First-principles data

Task: estimate the r2SCAN result for Ag2SiSTe2 (Cmc21).
Answer: strong-absorption edge at α = 10 × 10⁴ cm⁻¹ 1.706 eV, R at 589 nm 29.38 %, real refractive index (589 nm) 2.970, extinction coefficient at 589 nm 1.029, real refractive index (193 nm) 1.847 and extinction coefficient at 193 nm 1.800

Task: estimate the M06-2X result for SnCdAg2S3Se (Cm, No. 8).
Answer: strong-absorption edge at α = 10 × 10⁴ cm⁻¹ 3.981 eV, R at 589 nm 14.52 %, real refractive index (589 nm) 2.232, extinction coefficient at 589 nm 0.000, real refractive index (193 nm) 2.602 and extinction coefficient at 193 nm 0.509

Task: estimate the r2SCAN result for W substituting for Si in tetragonal SiS2 (I-42d) (1 in 8).
Answer: strong-absorption edge at α = 10 × 10⁴ cm⁻¹ 2.739 eV, R at 589 nm 19.94 %, real refractive index (589 nm) 2.614, extinction coefficient at 589 nm 0.002, real refractive index (193 nm) 2.469 and extinction coefficient at 193 nm 1.631

Task: estimate the HSE06 result for Ta2LuYO8 (I-4, No. 82).
Answer: strong-absorption edge at α = 10 × 10⁴ cm⁻¹ 6.480 eV, R at 589 nm 11.46 %, real refractive index (589 nm) 2.024, extinction coefficient at 589 nm 0.000, real refractive index (193 nm) 2.726 and extinction coefficient at 193 nm 0.108

Q: What does mBEEF give for a K-for-Ag substitution in AgBS2 (R3c, No. 161) (1 in 6)?
A: The strong-absorption edge at α = 10 × 10⁴ cm⁻¹ is 2.596 eV, the R at 589 nm is 18.75 %, the real refractive index (589 nm) is 2.527, the extinction coefficient at 589 nm is 0.001, the real refractive index (193 nm) is 2.222 and the extinction coefficient at 193 nm is 0.967.

Task: estimate the r2SCAN result for Ag2CaGeS4 (I222, No. 23).
Answer: strong-absorption edge at α = 10 × 10⁴ cm⁻¹ 2.791 eV, R at 589 nm 23.54 %, real refractive index (589 nm) 2.884, extinction coefficient at 589 nm 0.052, real refractive index (193 nm) 2.241 and extinction coefficient at 193 nm 1.807

Q: What does SCAN give for KTlS (Pnma, No. 62)?
A: The strong-absorption edge at α = 10 × 10⁴ cm⁻¹ is 2.621 eV, the R at 589 nm is 23.60 %, the real refractive index (589 nm) is 2.884, the extinction coefficient at 589 nm is 0.122, the real refractive index (193 nm) is 0.848 and the extinction coefficient at 193 nm is 1.218.

Task: estimate the HSE06 result for ordered Rb0.5Cs0.5Au2As (F222, No. 22).
Answer: strong-absorption edge at α = 10 × 10⁴ cm⁻¹ 1.872 eV, R at 589 nm 47.34 %, extinction coefficient at 589 nm 1.955, real refractive index (193 nm) 1.429 and extinction coefficient at 193 nm 1.049

Task: estimate the PBE0 result for RhPS (P213, No. 198).
Answer: strong-absorption edge at α = 10 × 10⁴ cm⁻¹ 3.273 eV, R at 589 nm 34.54 %, real refractive index (589 nm) 3.851, extinction coefficient at 589 nm 0.000, real refractive index (193 nm) 2.214 and extinction coefficient at 193 nm 2.491

Q: What does HSE06 give for ordered BeSe0.5Te0.5 (I-42d, No. 122)?
A: The strong-absorption edge at α = 10 × 10⁴ cm⁻¹ is 4.778 eV, the R at 589 nm is 19.83 %, the real refractive index (589 nm) is 2.605, the extinction coefficient at 589 nm is 0.000, the real refractive index (193 nm) is 3.127 and the extinction coefficient at 193 nm is 2.915.

Q: What does HSE06 give for Au2GeO3 (Cc)?
A: The strong-absorption edge at α = 10 × 10⁴ cm⁻¹ is 3.682 eV, the R at 589 nm is 16.85 %, the real refractive index (589 nm) is 2.392, the extinction coefficient at 589 nm is 0.047, the real refractive index (193 nm) is 1.943 and the extinction coefficient at 193 nm is 1.141.

Q: What does PBE0 give for ordered K0.5Li0.5AgI2 (I222, No. 23)?
A: The strong-absorption edge at α = 10 × 10⁴ cm⁻¹ is 4.593 eV, the R at 589 nm is 10.68 %, the real refractive index (589 nm) is 1.971, the extinction coefficient at 589 nm is 0.000, the real refractive index (193 nm) is 2.252 and the extinction coefficient at 193 nm is 0.645.

Q: What does RS-DDH give for VTaO5 (P4/n, No. 85)?
A: The strong-absorption edge at α = 10 × 10⁴ cm⁻¹ is 4.566 eV, the R at 589 nm is 14.91 %, the real refractive index (589 nm) is 2.258, the extinction coefficient at 589 nm is 0.000, the real refractive index (193 nm) is 2.531 and the extinction coefficient at 193 nm is 1.683.

Task: estimate the PBEsol result for ordered ZnAs0.25P1.75 (P1, No. 1).
Answer: strong-absorption edge at α = 10 × 10⁴ cm⁻¹ 2.112 eV, R at 589 nm 38.07 %, real refractive index (589 nm) 4.168, extinction coefficient at 589 nm 0.458, real refractive index (193 nm) 1.540 and extinction coefficient at 193 nm 2.683

Q: What does HSE12s give for TiBaAs2O8 (P-3, No. 147)?
A: The strong-absorption edge at α = 10 × 10⁴ cm⁻¹ is 5.315 eV, the R at 589 nm is 9.049 %, the real refractive index (589 nm) is 1.861, the extinction coefficient at 589 nm is 0.000, the real refractive index (193 nm) is 1.814 and the extinction coefficient at 193 nm is 0.570.

Task: estimate the r²SCAN+D3(BJ) result for ordered GaTe0.25Se0.25S0.5 (Cm, No. 8).
Answer: strong-absorption edge at α = 10 × 10⁴ cm⁻¹ 3.028 eV, R at 589 nm 25.55 %, real refractive index (589 nm) 3.042, extinction coefficient at 589 nm 0.079, real refractive index (193 nm) 2.033 and extinction coefficient at 193 nm 2.374